Calculated properties

Ti₂ZrN₃ (C2/m, no. 12), Bi substitutional on Ti, 1 in 10 by PET-OMAD-S (machine-learned potential) → substitutional energy 7.64 eV